Calculated properties

| Compound | Symmetry | System | Functional | Remark | Energy of substitution [eV] |
|---|---|---|---|---|---|
| triclinic LaO$_{2}$ | P-1, no. 2 | Cl$_{\mathrm{O}}$ center (site 3 of 3), 1 in 18 | SevenNet-l3i5 (machine-learned potential) | - | -0.54 |
| triclinic AlIn$_{5}$P$_{4}$Sb$_{2}$ | P1, no. 1 | As$_{\mathrm{P}}$ center (site 2 of 4), 1 in 8 | SG4 | - | 0.03 |
| hexagonal AsCoFe | P-62m, no. 189 | Mn$_{\mathrm{Fe}}$ center, 1 in 9 | PET-OMat-S (machine-learned potential) | - | -0.43 |
| rhombohedral AsBGaP | R3m, no. 160 | Sn$_{\mathrm{Ga}}$ center, under -1.2% of biaxial strain in the (0001) plane (on the ordered crystal's own axes), 1 in 7 | LDA | doubtful: it includes the strain energy of another functional's geometry | 2.02 |
| Cd5Zn2S7 | P1 | Hg substituting for Cd (site 5 of 5), 1 in 10 | r²SCAN+rVV10 | - | 1.17 |
| cubic AuInLaSr | F-43m, no. 216 | Ba$_{\mathrm{La}}$ center, 1 in 8 | HSE06 | - | 0.39 |
| trigonal S$_{7}$TeVW$_{3}$ | P3m1, no. 156 | Ga$_{\mathrm{W}}$ center (site 1 of 3), 1 in 12 | HSE06+D3(BJ) | doubtful: it includes the strain energy of another functional's geometry | 4.68 |
| Zr2TiSn2Se10 | P3m1 | Sb substituting for Sn (site 1 of 2), 1 in 6 | r²SCAN+D3(BJ) | - | 0.89 |
| monoclinic HfIn$_{4}$Mg$_{3}$ | C2/m, no. 12 | Pb$_{\mathrm{Mg}}$ center (next to 4 Hf and 8 In), 1 in 12 | HSE06 | - | 0.58 |
| stannite Cu$_{2}$GeSe$_{4}$Zn | - | Pt$_{\mathrm{Cu}}$ center, 1 in 8 | MACE-MPA-0 (machine-learned potential) | - | 0.92 |
| monoclinic P$_{4}$W | C2/c, no. 15 | As$_{\mathrm{P}}$ center (next to 2 P and 2 W), 1 in 24 | PET-MAD-S 1.6 (machine-learned potential) | - | 0.63 |
| orthorhombic AgCaS$_{4}$Ta | Cmcm, no. 63 | La$_{\mathrm{Ca}}$ center, 1 in 4 | SevenNet-0 (machine-learned potential) | - | -0.93 |
| bixbyite In$_{2}$O$_{3}$ | - | Ag$_{\mathrm{In}}$ center (site 1 of 2), 1 in 16 | HSE06 | doubtful: it includes the strain energy of another functional's geometry | 5.48 |
| A15 Nb$_{3}$Sn | - | Au$_{\mathrm{Sn}}$ center, 1 in 8 | PBEsol | - | 0.53 |
| trigonal Mo$_{3}$NbSe$_{4}$Te$_{4}$ | P3m1, no. 156 | In$_{\mathrm{Mo}}$ center (next to 6 Se), 1 in 9 | MACE-MPA-0 (machine-learned potential) | doubtful: it includes the strain energy of another functional's geometry | 2.42 |
| triclinic K$_{2}$N$_{2}$O$_{5}$ | P1, no. 1 | Se$_{\mathrm{O}}$ center (site 2 of 5), 1 in 20 | PBEsol | - | 2.48 |